{"formula": "Ru3Si", "sg": "Fm-3m, cubic", "xc": "DFT (r2SCAN)", "remark": "without LO-TO splitting", "ω_max(Γ) [cm-1]": 247}
{"formula": "SrNb2O6 (strontium metaniobate)", "sg": "Pbam, orthorhombic", "xc": "DFT (PBEsol)", "remark": "doubtful: two programs disagree under PBEsol", "effective mass of electrons [m_0]": 0.70}
{"formula": "In2GaAsP2", "sg": "Cm", "xc": "DFT (r2SCAN)", "formation energy [eV per atom]": -0.1}
{"formula": "Ga2Se2Te2Zn", "sg": "C2, monoclinic", "xc": "N12", "bulk modulus K [GPa]": 36}
{"formula": "YZr3N4", "sg": "Pm-3m", "xc": "OFR2", "atomic volume [Å^3/atom]": 12}
{"formula": "InKS2", "sg": "R3m, rhombohedral", "case": "on the lattice of TlInS2", "xc": "DFT (r2SCAN)", "⟨dNN⟩ [angstrom]": 2.794, "K-site bond length averaged over the 6 nearest neighbours [angstrom]": 3.204}
{"formula": "O6Sc2SnSr", "sg": "R3, rhombohedral", "xc": "rigid-ion Morse (force field)", "lowest optical phonon frequency at Γ (imaginary shown as negative) [cm-1]": 128.0}
{"formula": "B2 MnPd", "case": "-2.4% biaxial strain in the (001) plane", "xc": "DFT (r2SCAN)", "remark": "not the ground state; doubtful", "strain-induced change in total energy [meV/atom]": -8.363}
{"formula": "AsMgNa2SbZn", "sg": "Pmm2, orthorhombic", "xc": "DFT (r2SCAN)", "remark": "doubtful: the cell and its end members may not have kept one structure", "formation energy referenced to the P-4m2 phases of Na2MgZnAs2 and Na2MgZnSb2 [meV/atom]": 13.32}
{"formula": "SiO2 (silicon dioxide)", "sg": "P2_1, monoclinic", "case": "at 8 GPa", "xc": "DFT (PBEsol)", "lowest optical phonon frequency at Γ (imaginary shown as negative) [cm-1]": 54.11, "orientationally averaged electronic relative permittivity εr,∞": 2.563, "long-wavelength index of refraction (isotropic average)": 1.601, "observed": "SiO2 (amorphous) at ambient pressure: electronic permittivity = 2.25; SiO2 (quartz, P3121) at ambient pressure: refractive index = 1.544 (at 589 nm, birefringent)"}
{"formula": "chalcopyrite zinc silicon arsenide", "sg": "I-42d, tetragonal", "xc": "PET-OMAD-S (machine-learned potential)", "atomic volume [Å^3/atom]": 21}
{"formula": "Ca6Cd3Ga2Mg", "sg": "I4mm, tetragonal", "xc": "DFT (r2SCAN)", "lowest optical phonon frequency at Γ (imaginary shown as negative) [cm-1]": 47.34}